crystal & case & theory & remark & result \\
\hline
an O vacancy near the interface of monoclinic HfO2(001) on amorphous SiO2 & 6.0 Å into the amorphous SiO2 from interface 1, total charge 0, reaction: Si-Si + HCl → Si-Cl + H-Si & RPBE & one path at one site in one model; the reactants have a lower arrangement; not checked against measurements & activation energy of the forward reaction 1.25 eV; reaction energy ΔE_r (E_FS − E_IS) -0.54 eV \\
near-interface Si dangling bond with three O back-bonds at SiO₂/Si-strained Si₀.₇₅Ge₀.₂₅(110) & 4.3 Å into the amorphous SiO2 from interface 2, total charge 0, reaction: Si-H + HF → Si-F + H2 & DFT (r2SCAN) & one path at one site in one model; not checked against measurements & activation energy of the forward reaction 1.57 eV \\
O vacancy near the polar 4H-SiC/SiO₂ interfaces (model 3) & 0.6 Å into the amorphous SiO2 from interface 1, the Si face, (0001), of 4H-SiC against SiO2, total charge 0, reaction: Si-Si + H2 → Si-H + H-Si & r2SCAN+rVV10 & one path at one site in one model; not checked against measurements & activation energy of the forward reaction 2.62 eV; barrier height for the reverse reaction 1.27 eV; reaction energy ΔE_r (E_FS − E_IS) 1.35 eV \\
a Si dangling bond (backed by two Si and one O) near the interface of HfSiO4 on Si(001) & 0.7 Å into the Si from interface 1, the upper (001) face of Si against HfSiO4, total charge -1, reaction: Si-H → H in one of that atom's back bonds & HISS & one path at one site in one model; a carrier stays in the bands, so the reacting atoms have another charge; the same calculation in HSE06 missed its lab check & activation energy of the forward reaction 2.22 eV \\